Simulation summary

Formula & Symmetry & Case & Functional & Remark & Result \\
\hline
tetragonal Fe$_3$Ni$_5$Zn$_2$ & P4/mmm & +1.5% biaxial strain in the (001) plane & PET-OMat-S (machine-learned potential) & - & E$_{strain}$ 2.442 meV atom⁻¹; average of the two in-plane principal stresses (tension taken as positive) 2.219 GPa \\
monoclinic Fe$_2$Bi$_3$O$_7$ & Cc & - & PBE+U & - & cell length a 20.06 Å; b 5.846 Å; c 5.876 Å; β angle of the conventional unit cell 90.50 degrees \\
GeHf2N4 & P21/m & - & MACE-MPA-0 (machine-learned potential) & - & bulk modulus 95 GPa \\
trigonal Zn$_2$SeTe & P3m1 & - & Stillinger-Weber (force field) & without LO-TO splitting & highest Γ-point phonon frequency 314 1/cm \\
CoB & Pnma & -2.25% biaxial strain in the (001) plane, other dimensions held & rev-vdW-DF2 & doubtful & density of states within about 0.2 eV of the Fermi energy 0.138 states/eV per atom \\
WMo & Cmmm & +1.6% uniaxial strain along [001], other dimensions held & PET-OMat-S (machine-learned potential) & without LO-TO splitting & highest Γ-point phonon frequency 228 1/cm \\
scandium trichloride (ScCl$_3$) & - & 2D sheet & DFT (PBE) & - & nearest-neighbor distance averaged over all atoms 2.503 Å; vertical distance between the top and bottom atoms 2.859 Å; cell length a 6.466 Å; ⟨d$_{NN}$⟩ (Sc site, 6-fold coordination) 2.503 Å \\
hexagonal La$_2$TiMoN$_4$ & P$\bar{6}$m2 & - & PET-MAD-S 1.6 (machine-learned potential) & - & Hill-averaged shear modulus G$_H$ 107.3 GPa; Hill Young's modulus E$_H$ 270.5 GPa; elastic constant C$_{11}$ 309.4 GPa; elastic constant C$_{12}$ 94.75 GPa; elastic constant C$_{13}$ 118.5 GPa; elastic constant C$_{33}$ 439.4 GPa \\